Calculated properties

Within r2SCAN, zinc-blende AlP (F-43m) (at 300 K) is found to have a frequency at 50% cumulative lattice thermal conductivity of 112 cm^-1 and a frequency at 90% cumulative lattice thermal conductivity of 201 cm^-1.
Within HSE06+SOC, valence-band holes in H12 K2 N6 Sn1 (R-3, no. 148) (remark: The holes are so heavy that they may hop rather than move in bands, which the calculation assumes) is found to have a 900 K Seebeck coefficient when doped to 1e+18 carriers per cubic centimeter of 831 μV K⁻¹, a 900 K Seebeck coefficient when doped to 1e+19 carriers per cubic centimeter of 633 μV K⁻¹, a 900 K Seebeck coefficient when doped to 1e+20 carriers per cubic centimeter of 434 μV K⁻¹ and a 900 K Seebeck coefficient when doped to 1e+21 carriers per cubic centimeter of 233 μV K⁻¹.
Within r2SCAN, F6 Rb2 Th1 (P-62m, no. 189) (remark: signs depend on the cell's orientation) is found to have a r11 Pockels coefficient of 1.12 pm/V.
Holes in Li3B7O12 (P-1) was studied in r²SCAN+SOC (remark: The holes are so heavy that they may hop rather than move in bands, which the calculation assumes), where its 300 K Seebeck coefficient when doped to 1e+18 carriers per cubic centimeter equals 714 μV K⁻¹, its 300 K Seebeck coefficient when doped to 1e+19 carriers per cubic centimeter equals 516 μV K⁻¹, its 300 K Seebeck coefficient when doped to 1e+20 carriers per cubic centimeter equals 318 μV K⁻¹ and its 300 K Seebeck coefficient when doped to 1e+21 carriers per cubic centimeter equals 114 μV K⁻¹.
Ba1 Fe2 O6 Sr2 (I4/mmm, no. 139) (evaluated at temperature T = 600 K) was studied in r²SCAN+U, where its size of cubic forces relative to harmonic forces in per cent for classical thermal motion equals 22, its % of heat-carrying phonon scattering from 4ph processes equals 17 and its tunnelling contribution as a percentage of thermal conductivity equals 22.
N-type conduction in As1 Na1 S2 (P21/c, no. 14) was studied in r²SCAN+SOC, where its 600 K Seebeck coefficient when doped to 1e+18 carriers per cubic centimeter equals -585 μV K⁻¹, its 600 K Seebeck coefficient when doped to 1e+19 carriers per cubic centimeter equals -388 μV K⁻¹, its 600 K Seebeck coefficient when doped to 1e+20 carriers per cubic centimeter equals -200 μV K⁻¹ and its 600 K Seebeck coefficient when doped to 1e+21 carriers per cubic centimeter equals -60 μV K⁻¹.
Within PBEsol+SOC, Hf2TlC MAX phase is found to have a ρ_a(300 K) of 8.8 μΩ cm and a ρ_c(300 K) of 70 μΩ cm.
Within HSE06+SOC, n-type conduction in Al1 Ga1 Mg1 S4 (I-4, no. 82) is found to have a 600 K Seebeck coefficient when doped to 1e+18 carriers per cubic centimeter of -443 μV K⁻¹, a 600 K Seebeck coefficient when doped to 1e+19 carriers per cubic centimeter of -252 μV K⁻¹, a 600 K Seebeck coefficient when doped to 1e+20 carriers per cubic centimeter of -115 μV K⁻¹ and a 600 K Seebeck coefficient when doped to 1e+21 carriers per cubic centimeter of -91 μV K⁻¹.